rutile (titania), F–Mg complex (F_O–Mg_Ti), charge -1, atom: Mg with 1 F at 2.01 Å and 5 O at 2.02 to 2.04 Å, part of the defect | HSE06 ΔSCF on r2SCAN geometries (remark: such values missed their lab check, which had only other elements; the frozen core may make Mg's shifts 10 to 20% too large) | Mg 2p BE shift referenced to the magnesium-on-titanium defect with charge -2 0.21 eV
B1 magnesia, Pt substituting for Mg (Pt_Mg), charge +2, atom: Mg with 6 O at 2.05 to 2.14 Å, 3.0 Å from the defect | r2SCAN ΔSCF (remark: such values missed their lab check, which had only other elements; the frozen core may make Mg's shifts 10 to 20% too large) | Mg 2p binding energy shift with respect to the pristine bulk 0.81 eV | initial-state term of ΔE_B(Mg 2p) (defective minus perfect crystal) 0.84 eV | screening contribution to the Mg 2p binding-energy shift with respect to the pristine crystal -0.03 eV
monoclinic hafnium dioxide, Mg–Mg complex (Mg_Hf–Mg_Hf), charge -2, atom: Mg with 6 O at 2.05 to 2.32 Å, part of the defect | HSE06 ΔSCF on r2SCAN geometries (remark: such values missed their lab check, which had only other elements; the frozen core may make Mg's shifts 10 to 20% too large) | Mg 2p BE shift referenced to the magnesium-on-hafnium defect with charge -2 0.15 eV
wurtzite aluminium nitride (P63mc, #186), Ga–Mg complex (Ga_Al–Mg_Al), charge -1, atom: Mg with 4 N at 2.01 to 2.05 Å, part of the defect | HSE06 ΔSCF on r2SCAN geometries (remark: such values missed their lab check, which had only other elements; the frozen core may make Mg's shifts 10 to 20% too large) | Mg 2p BE shift referenced to the magnesium-on-aluminum defect with charge -1 -0.01 eV
ZB gallium(III) arsenide, Ga–Mg complex (Ga_As–Mg_Ga), charge +3, atom: Mg with 3 As at 2.74 Å and 6 Ga at 2.77 to 3.26 Å, part of the defect | PBEsol ΔSCF on r2SCAN geometries (remark: such values missed their lab check, which had only other elements; one k-point can split like atoms by about 0.3 eV; the frozen core may make Mg's shifts 10 to 20% too large; less sure, as charge may have moved towards the hole) | Mg 2p BE shift referenced to the magnesium-on-gallium defect with charge -1 2.02 eV
C-type scandium(III) oxide, F–Mg complex (F_O–Mg_Sc), charge 0, on the Sc site with 6 O at 2.12 Å, atom: Mg with 5 O at 2.04 to 2.11 Å and 1 F at 2.20 Å, part of the defect | r2SCAN ΔSCF (remark: such values missed their lab check, which had only other elements; the frozen core may make Mg's shifts 10 to 20% too large) | Mg 2p BE shift referenced to the magnesium-on-scandium defect with charge -1 0.44 eV | Mg 2p initial-state CLS vs. Mg_Sc (q = -1) 0.41 eV | final-state screening term in ΔE_B(Mg 2p) relative to Mg_Sc(q = -1) 0.03 eV
h-boron nitride (P63/mmc, #194), Mg–N complex (Mg_B–N_B), at the measured lattice, charge +1, atom: Mg with 4 N at 1.88 to 2.16 Å, part of the defect | PBEsol ΔSCF on r2SCAN geometries (remark: such values missed their lab check, which had only other elements; the frozen core may make Mg's shifts 10 to 20% too large) | Mg 2p BE shift referenced to the magnesium-on-boron defect with charge -1 2.57 eV
β-gallia (C2/m, #12), Ge–Mg complex (Ge_Ga–Mg_Ga), charge 0, on the Ga site with 4 O at 1.84 to 1.87 Å and the Ga site with 6 O at 1.94 to 2.07 Å, atom: Mg with 6 O at 1.98 to 2.12 Å, part of the defect | r2SCAN ΔSCF (remark: such values missed their lab check, which had only other elements; the frozen core may make Mg's shifts 10 to 20% too large) | Mg 2p BE shift referenced to the magnesium-on-gallium defect with charge -1 0.44 eV | Mg 2p initial-state CLS vs. Mg_Ga (q = -1) 0.43 eV | final-state screening term in ΔE_B(Mg 2p) relative to Mg_Ga(q = -1) 0.01 eV